| Crystal | System | Method | Electronic density of states near the Fermi level (within about 0.4 eV) [states/eV per atom] | max. atomic spin moment m_s [Bohr magnetons] | Relative energy ΔE (FM start = 0) [meV per Fe atom] |
|---|---|---|---|---|---|
| L21 FeGaNi2 | noncollinear tetrahedral spin configuration | PBEsol | 1.063 | 2.700 | 88.09 |